Simulation summary

Task: estimate the PBE0-D3(BJ)/SMD//B3LYP-D4 result for the aqueous oxidation of the Ge-H bond of GeH(GeH3)2-H (a cluster model of germanium) by H2O2 (no further explicit waters, etchant at 1 mol/L, one-step oxidation) (remark: this method missed its lab check).
Answer: ΔG(separated reactants → reactant complex) at 25 °C 21.9 kJ mol⁻¹ and Gibbs free energy change from the separated reactants to the product complex at 25 °C -338.3 kJ mol⁻¹

Q: What does r2SCAN-D4/SMD//B3LYP-D4 give for H3O⁺-assisted Si–N bond scission by HF in water at a corner SiH-NH unit of the silicon nitride cage cluster Si4(NH)6 with its remaining corners capped by H (3 further explicit waters, etchant at 1 mol/L, its parts already together, associative path) (remark: this method missed its lab check)?
A: The ΔG(separated reactants → reactant complex) at 25 °C is -21.2 kJ mol⁻¹, the G_rel of the intermediate (adduct, 25 °C, separated reactants as reference) is -85.1 kJ mol⁻¹ and the Gibbs free energy change from the separated reactants to the product complex at 25 °C is -157.2 kJ mol⁻¹.

Q: What does r2SCAN-D4/SMD//B3LYP-D4 give for the aqueous reaction between the F⁻ anion and Si(OH)3-CH2SiH3 (a cluster analogue of SiC or SiCO) that breaks the Si–C linkage (4 further explicit waters, etchant at 1 mol/L, associative path) (remark: this method missed its lab check)?
A: The ΔG(separated reactants → reactant complex) at 25 °C is 4.1 kJ mol⁻¹, the Gibbs free energy of the first transition state (Si-F bond formation) relative to the separated reactants at 25 °C is 49.6 kJ mol⁻¹, the G_rel of the intermediate (adduct, 25 °C, separated reactants as reference) is 33.3 kJ mol⁻¹, the Gibbs free energy change ΔG on going from the separated reactants to the second TS (Si–C scission and hydrogen transfer) at 25 °C is 125.5 kJ mol⁻¹ and the Gibbs free energy change from the separated reactants to the product complex at 25 °C is -74.0 kJ mol⁻¹.

Task: estimate the ωB97M-V/SMD//B3LYP-D4 result for the aqueous-phase reaction of NH2O⁻ with Si(OH)3-SiH3 (Si cluster model) that breaks the Si-Si bond (3 further explicit waters, etchant at 1 mol/L, associative path) (remark: this method missed its lab check).
Answer: ΔG(separated reactants → reactant complex) at 25 °C -30.8 kJ mol⁻¹, Gibbs free energy of the first transition state (Si-O bond formation) relative to the separated reactants at 25 °C 5.8 kJ mol⁻¹, Gibbs free energy of the first intermediate (adduct) relative to the separated reactants at 25 °C -5.1 kJ mol⁻¹, free energy of the Si–Si cleavage transition state TS2 at 25 °C relative to the reactants at infinite separation 8.5 kJ mol⁻¹, G(INT2) − G(separated reactants) at 25 °C (bond broken, new group on the center) -22.4 kJ mol⁻¹ and relative Gibbs energy of the third transition state (hydrogen transfer, 25 °C, separated reactants = 0) -20.1 kJ mol⁻¹

Q: What does ωB97M-V/SMD//B3LYP-D4 give for the aqueous cleavage of the Si-O bond of Si(OSi(OH)3)2(OH)-OSi(OH)3 (a cluster model of SiO2) by acid hydrolysis with H3O⁺ (3 further explicit waters, etchant at 1 mol/L, associative path) (remark: this method missed its lab check; probably too high, as the hydronium must stay beside the bond)?
A: The ΔG(separated reactants → reactant complex) at 25 °C is 30.4 kJ mol⁻¹, the Gibbs free energy of the first transition state (Si-O bond formation) relative to the separated reactants at 25 °C is 92.8 kJ mol⁻¹, the Gibbs free energy of the first intermediate (adduct) relative to the separated reactants at 25 °C is 91.5 kJ mol⁻¹, the free energy of intermediate 2 (an adduct) with respect to the isolated reactants at 25 °C is 91.7 kJ mol⁻¹, the G(TS3, Si-O breaking + H transfer) − G(separated reactants) at 25 °C is 92.9 kJ mol⁻¹ and the Gibbs free energy change from the separated reactants to the product complex at 25 °C is 51.2 kJ mol⁻¹.

Task: estimate the LC-ωPBE-D3(BJ)/SMD//B3LYP-D4 result for the aqueous cleavage of the Si-Si bond of SiH2(OH)-SiH2CH3 (a cluster model of carbon-doped silicon) by HF2⁻ (3 further explicit waters, etchant at 1 mol/L, associative path) (remark: this method missed its lab check).
Answer: ΔG(separated reactants → reactant complex) at 25 °C 22.9 kJ mol⁻¹, Gibbs free energy of the first transition state (Si-F bond formation) relative to the separated reactants at 25 °C 66.2 kJ mol⁻¹, G_rel of the intermediate (adduct, 25 °C, separated reactants as reference) 38.3 kJ mol⁻¹, Gibbs energy at 25 °C of the second activated complex (Si–Si bond scission and 2 hydrogen transfers) taking the separated reactants as zero 110.4 kJ mol⁻¹ and Gibbs free energy change from the separated reactants to the product complex at 25 °C -95.2 kJ mol⁻¹

Task: estimate the r2SCAN-D4/SMD//B3LYP-D4 result for the wet chemical oxidation of the Si-Ge bond in SiGe (cluster model SiH(GeH3)2-GeH3) by aqueous H2O2 (3 further explicit waters, etchant at 1 mol/L, one-step oxidation) (remark: this method missed its lab check).
Answer: ΔG(separated reactants → reactant complex) at 25 °C 29.3 kJ mol⁻¹, Gibbs energy of the transition state relative to the separated reactants (Si-O forms, Ge-O forms, Si-Ge breaks, O-O breaks and 3 H transfers, 25 °C) 87.8 kJ/mol and Gibbs free energy change from the separated reactants to the product complex at 25 °C -378.1 kJ mol⁻¹

Q: What does PBE0-D3(BJ)/SMD//B3LYP-D4 give for the aqueous cleavage of the Si-O bond of Si(OH)3-OHf(OH)3 (a cluster model of a silicate of Hf) by F⁻ (3 further explicit waters, etchant at 1 mol/L, associative path) (remark: this method missed its lab check; includes the metal's uptake of water; the metal may hold too few waters; forms with a further bridge, which can be much lower, were left out)?
A: The ΔG(separated reactants → reactant complex) at 25 °C is -36.3 kJ mol⁻¹, the Gibbs free energy of the first transition state (Si-F bond formation) relative to the separated reactants at 25 °C is 34.7 kJ mol⁻¹, the G_rel of the intermediate (adduct, 25 °C, separated reactants as reference) is -0.2 kJ mol⁻¹, the free energy of the second transition state (Si–O bond breaking) relative to the isolated reactants at 25 °C is 16.5 kJ mol⁻¹ and the Gibbs free energy change from the separated reactants to the product complex at 25 °C is -12.7 kJ mol⁻¹.

Task: estimate the r2SCAN-D4/SMD//B3LYP-D4 result for Cl2 oxidation of the Ge–Ge linkage of Ge(GeH3)(OH)2-GeH3 (a molecular model of germanium) in water (3 further explicit waters, etchant at 1 mol/L, one-step oxidation) (remark: this method missed its lab check).
Answer: ΔG(separated reactants → reactant complex) at 25 °C 13.1 kJ mol⁻¹, Gibbs energy of the transition state relative to the separated reactants (2 Ge-Cl bonds form, Ge-Ge breaks and Cl-Cl breaks, 25 °C) 46.1 kJ/mol and Gibbs free energy change from the separated reactants to the product complex at 25 °C -290.7 kJ mol⁻¹

Task: estimate the LC-ωPBE-D3(BJ)/SMD//B3LYP-D4 result for the aqueous cleavage of the Si-O bond of Si(OH)3-OB(OH)3⁻ (a cluster model of borosilicate glass) by F⁻ (3 further explicit waters, etchant at 1 mol/L, associative path) (remark: this method missed its lab check; continuum solvation is poor at so high a charge).
Answer: ΔG(separated reactants → reactant complex) at 25 °C 26.7 kJ mol⁻¹, Gibbs free energy of the first transition state (Si-F bond formation) relative to the separated reactants at 25 °C 68.7 kJ mol⁻¹, Gibbs free energy of the first intermediate (adduct) relative to the separated reactants at 25 °C 63.1 kJ mol⁻¹, free energy of intermediate 2 (an adduct) with respect to the isolated reactants at 25 °C 83.0 kJ mol⁻¹, Gibbs free energy of TS3 (Si-O bond cleavage) relative to the separated reactants at 25 °C 91.3 kJ mol⁻¹ and Gibbs free energy change from the separated reactants to the product complex at 25 °C 48.2 kJ mol⁻¹

Task: estimate the DLPNO-CCSD(T)/CBS//B3LYP-D4 plus ωB97M-V/SMD solvation result for acidic B–O hydrolysis by H3O⁺(aq) in borosilicate glass modeled as the B(OH)2–OSi(OH)3 cluster (no further explicit waters, etchant at 1 mol/L, associative path) (remark: this method missed its lab check; with so few waters the separated reactants lie too high, so the etchant seems too reactive).
Answer: ΔG(separated reactants → reactant complex) at 25 °C -5.8 kJ mol⁻¹, Gibbs free energy of the first transition state (B-O bond formation) relative to the separated reactants at 25 °C 74.3 kJ mol⁻¹, G_rel of the intermediate (adduct, 25 °C, separated reactants as reference) 57.3 kJ mol⁻¹ and Gibbs free energy change from the separated reactants to the product complex at 25 °C 20.1 kJ mol⁻¹

Q: What does r2SCAN-D4/SMD//B3LYP-D4 give for the reaction of HCl with Al(OH)2(H2O)–OAl(OH)2(H2O) (model compound for Al2O3) that cleaves the Al–O linkage in aqueous solution (3 further explicit waters, etchant at 1 mol/L, its parts already together, a path on which the metal first binds the new group) (remark: this method missed its lab check; includes the metal's uptake of water; the metal may hold too few waters; forms with a further bridge, which can be much lower, were left out)?
A: The ΔG(separated reactants → reactant complex) at 25 °C is -53.8 kJ mol⁻¹, the Gibbs free energy of the first transition state (Al-Cl bond formation) relative to the separated reactants at 25 °C is -12.8 kJ mol⁻¹, the ΔG(separated reactants → intermediate) at 25 °C, with the bond still intact and a new ligand other than water on the metal is -32.2 kJ mol⁻¹, the free energy of the second transition state (Al–O bond breaking) relative to the isolated reactants at 25 °C is 4.5 kJ mol⁻¹ and the Gibbs free energy change from the separated reactants to the product complex at 25 °C is -19.9 kJ mol⁻¹.